Calculated properties

Task: estimate the rev-vdW-DF2 result for cyclo[CH2CH2CH2CH2CH2CH]* on N/Ti-terminated TiN(100).
Answer: shortest interfacial C–Ti bond, adsorbate C to surface Ti 2.23 Å and maximum C–C bond distance in the adsorbate 1.54 Å